DFT results

With optB88-vdW, we obtain for LaSn₂BiO₆ in R-3 (+0.5% uniaxial strain along [11-20]) a directionally averaged hole effective mass (harmonic mean) of 1.417 m₀.